Computed values

According to HSE06 ΔSCF on r2SCAN geometries, a Ga atom (with a share of the trapped electrons; neighbours O at 1.87, 1.88 and 1.91 Å; nearest metal Ga at 2.50 Å; 1.5 Å from the defect) at an O vacancy (charge 0; the missing O was bonded to 3 Ga; nearest metals Ga at 1.5 Å, Ga at 1.6 Å, Ga at 2.1 Å, Ga at 3.2 Å and Ga at 3.4 Å) in amorphous Ga2O3 (remark: not checked against measurements; a learned potential made the glass) has a core-level Ga 2p binding-energy shift (relative to its element's mean in the defect-free film) of -0.59 eV.

According to dielectric-dependent range-separated hybrid r2SCAN, isolated Au adatom on an unsupported MoSi2N4 monolayer has a most stable charge with Fermi level in mid gap of 0.00 e, a highest stable charge of 1 e and a lowest stable charge of -1 e.

At the DD-PBE0 on HSE06 geometries level, a nitrogen interstitial (N_i) in bixbyite In2O3 (charge +2, spin 1/2, about C1 symmetry, nucleus: In with 5 O at 2.11 to 2.16 Å, 3.28 Å from the atom with the most spin) shows a quadrupole coupling eQVzz/h of ¹¹⁵In of 241 MHz and a net spin on the atom (in its Voronoi cell) of 0.005 electrons.

According to HSE06 on r2SCAN+rVV10 geometries, 2H-MoTe2 (P63/mmc) with 6.25% of the Te atoms replaced by Sb (1.6×10²¹ cm⁻³) (bulk layered compound, periodic impurities in the neutral charge state, lattice vectors from r2SCAN+rVV10 before doping, SOC off) (remark: not checked against measurements; its carriers are neither clearly free nor bound) has a shift of the conduction band edge on doping (aligned at the host's cores) of 0.062 eV, a spectral weight kept by the conduction band edge of 96 % and a share of the conduction band edge on Sb of 1.2 %.

According to B3LYP-D4/C-PCM, H3O⁺-assisted cleavage of the Ge–N bond in GeF3-NH2 (a model cluster for the oxidized germanium nitride surface) by HF in water (explicit solvation by 3 extra waters, 1 molar etchant in preassociated form, associative channel) (remark: this method missed its lab check) has a Gibbs energy rise at 25 °C (between the two points that set ωB97M-V's barrier) of 100.1 kJ/mol.

According to DFT (r2SCAN), a Ga atom (bonded to 4 O; 3.01 Å from the defect) at an O vacancy (charge +2; the missing O was bonded to 1 In and 2 Ga; nearest metals Ga at 2.6 Å, In at 2.6 Å, Ga at 2.8 Å, Ga at 3.0 Å and Ga at 3.2 Å) in amorphous In-Ga-Zn-O (In:Ga:Zn = 1:4:1) (remark: such values missed their lab check; a learned potential made the glass) has a quadrupole coupling C_Q of ⁷¹Ga of 25.2 MHz and a field-gradient asymmetry η of 0.57.

According to binary-encounter-Bethe (BEB) theory on G0W0 levels//ωB97X-D3(BJ), gaseous Zn(allyl) (name: (allyl)zinc) (remark: not checked against measurements) has a total electron-impact ionization cross section at 50 eV of 11.2 Å², a total electron-impact ionization cross section at 70 eV of 11.7 Å², a total electron-impact ionization cross section at 100 eV of 11.4 Å², a total electron-impact ionization cross section at 200 eV of 9.34 Å², a total electron-impact ionization cross section at 500 eV of 5.81 Å² and a total electron-impact ionization cross section at 1000 eV of 3.66 Å².

At the hybrid DFT (HSE06) level, C_O-H complex near the a-SiO2/a-InGaZnO4 interface (2.2 Å into the a-InGaZnO4 from interface 2) (remark: one site in one model; one charge is only metastable; the glass itself may hold the carrier; includes a wider rearrangement of the stack; an unsure charge correction; this method missed its lab check) shows a transition level above valence band of amorphous InGaZnO4 (+3/+2) of 3.27 eV.